| compound | theory | remark | energy of substitutional Re relative to the lowest-energy Re configuration there [eV] |
|---|---|---|---|
| diffusion of Re through the fcc Ir lattice | RPBE | the same calculation in r2SCAN missed its lab check | 0.00 |